Computed values

Within PBEsol+D3(BJ), Bi1 I6 Sb1 (R3) (remark: doubtful: it includes the strain energy of another functional's geometry) is found to have an enthalpy of mixing ΔH_mix from the R-3 end members BiI3 and SbI3 of -0.065 meV atom⁻¹.
Within AM05, Bi1 I12 Sb3 (R3) (remark: doubtful: it includes the strain energy of another functional's geometry) is found to have an enthalpy of mixing ΔH_mix from the R-3 end members BiI3 and SbI3 of 0.364 meV atom⁻¹.